Formula	Case	Theory	Remark	Result
second TS for breaking the Si-Si bond of Si(OH)3-Si(SiH3)3 (model cluster for silicon) by OH⁻ in water	3 further explicit waters, etchant at 1 mol/L, associative path; at this point: Si-Si breaks	B3LYP-D4/C-PCM	-	Si–Si distance to the leaving group 2.759 angstrom; modulus of the imaginary frequency ωi 129 cm^-1
V at the Σ11 (332)[1-10] symmetric tilt grain boundary in bcc Mo	one solute atom per 0.93 nm²	RPBE	only its sign in r2SCAN was checked against measurements	Rice-Wang embrittlement energy per solute atom, signed negative for embrittlers and positive for cohesion enhancers, solute at its lowest-energy site on either fracture surface -0.17 eV
bare zinc-blende ZnS(110)	surface Zn atom (bonded to 3 S, and to O of the adsorbate; 0.3 Å below the adsorbate-free surface's top heavy atom) beside intact adsorbed acetic acid, coverage 0.82 × 10¹⁴ cm⁻²	r2SCAN+rVV10	-	minimum bond distance r_min(Zn–S) 2.29 angstrom; longest Zn–S bond length 2.33 angstrom; Zn–O(ads) bond length 2.04 angstrom
gas-phase reaction TaH(CH3O)4 + H2 → TaH2(CH3O)3 + CH3OH	-	transition-state theory with Eckart tunneling on ωB97M-V//ωB97X-D3(BJ)	this method missed its lab check on rates	log10 of the fraction of collisions leading to reaction at 100 °C (high-pressure limit) -20.9; log10 of the fraction of collisions leading to reaction at 200 °C (high-pressure limit) -17.2; log10 of the fraction of collisions leading to reaction at 300 °C (high-pressure limit) -14.9; log10 of the fraction of collisions leading to reaction at 400 °C (high-pressure limit) -13.2
H diffusion in Ir toward the stepped (211) surface	hydrogen overlayer of 15.1 atoms/nm² (11 per cell), most loosely bound atom migrating from its most stable interstitial site in the top 2.15 Å to its most stable adsorption site, others left adsorbed	rev-vdW-DF2	not checked against measurements; a lower route may have been missed	overall energy barrier without zero-point correction 0.02 eV; zero-point energy (ZPE) contribution to the activation barrier 0.02 eV; pre-exponential factor k0 of the rate coefficient at 300 °C 8.9e+12 s⁻¹
single Ru adatom at an A step (square microfacet) of Ru(0001) whose edge carries Mn in every third site	-	transition-state theory on RPBE with PBEsol's prefactor	the same calculation in r2SCAN+rVV10 missed its lab check on barriers; the added element's arrangement is assumed	Γ_hop per path on the terrace at 25 °C 1.9 s⁻¹; Γ_hop per path on the terrace at 100 °C 550 s⁻¹; Γ_hop per path on the terrace at 250 °C 350000 s⁻¹; Γ_hop per path on the terrace at 400 °C 1.3e+07 s⁻¹
m-ZrO2	Nb–H complex (Nb(Zr)–H(i)), charge -1, spin 1/2, about C1 symmetry, nucleus: O with 2 Zr at 2.02 to 2.10 Å, 1 Nb at 2.10 Å and 1 H at 2.13 Å, 2.1 Å from the atom with the most spin	HSE	-	¹⁷O principal hyperfine coupling constant (smallest in magnitude) -4.40 MHz; intermediate-magnitude principal value of the ¹⁷O hyperfine tensor 5.93 MHz; principal component of A(¹⁷O) with the largest absolute value 7.82 MHz; core-polarization contribution to the ¹⁷O isotropic hyperfine coupling constant 1.30 MHz
cubic ZnSe	vacancy–vacancy complex (VSe–VZn), charge 0, atom: Zn with 4 Se at 2.40 to 2.49 Å, 3.9 Å from the defect	HSE06 ΔSCF on r2SCAN geometries	such values missed their lab check, which had only other elements	EB(Zn 2p) − EB(Zn 2p, perfect crystal) -0.34 eV